SnSi3 [P3m1], Al substituting for Sn (site 2 of 2), 1 in 8 | r2SCAN+SOC | density of states within about 0.4 eV of the Fermi level: 0.090 states/eV per atom
tetragonal BaLaTe2 [P4/mmm, no. 123], neutral lanthanum vacancy (VLa), 32 atoms/cell | v2-sregTM (remark: doubtful) | density of states within about 0.4 eV of the Fermi level: 0.368 states/eV per atom
rhombohedral TiCu2Al4 [R3m, no. 160] | r²SCAN | density of states within about 0.4 eV of the Fermi level: 0.473 states/eV per atom
Ti8Ta6Al [R-3] | r2SCAN+SOC | density of states within about 0.4 eV of the Fermi level: 1.191 states/eV per atom